V_O with added N near the a-Al₂O₃/a-In₃GaZn₂O₈ interface, 2.6 Å into the a-In₃GaZn₂O₈ from interface 1 by r2SCAN (remark: one site in one model; the defect moves or rebonds away from this site; a lower structure may be missing; includes a wider rearrangement of the stack; an unsure charge correction; not checked against measurements) => ΔE of the passivation reaction with N₂ molecules as reference, EF = midgap of a-In₃GaZn₂O₈ (ΔE < 0 exothermic) 1.10 eV, DFT reaction energy of NH₃ passivation with 3/2 H₂ by-product, EF at mid-gap in amorphous In₃GaZn₂O₈ (negative values exothermic) 2.09 eV
an O vacancy with added N near the interface of amorphous Al2O3 on amorphous InGaZn4O7, 0.2 Å into the amorphous InGaZn4O7 from interface 2 by r2SCAN (remark: one site in one model; a lower structure may be missing; includes a wider rearrangement of the stack; not checked against measurements) => ΔE of the passivation reaction with N₂ molecules as reference, EF = midgap of a-InGaZn₄O₇ (ΔE < 0 exothermic) 1.31 eV, DFT reaction energy of NH₃ passivation with 3/2 H₂ by-product, EF at mid-gap in amorphous InGaZn₄O₇ (negative values exothermic) 2.30 eV
V_O with added N near the a-HfO₂/a-SiO₂ interface, 2.0 Å into the a-HfO₂ from interface 1 by HISS (remark: one site in one model; the defect moves or rebonds away from this site; a lower structure may be missing; not checked against measurements) => ΔE of the passivation reaction with N₂ molecules as reference, EF = midgap of a-HfO₂ (ΔE < 0 exothermic) 0.17 eV, DFT reaction energy of NH₃ passivation with 3/2 H₂ by-product, EF at mid-gap in amorphous HfO₂ (negative values exothermic) 1.40 eV